Simulation summary

- As2S3Se2Ti in C2: vdW-DF-cx energy of exfoliation 25.2 meV Å⁻²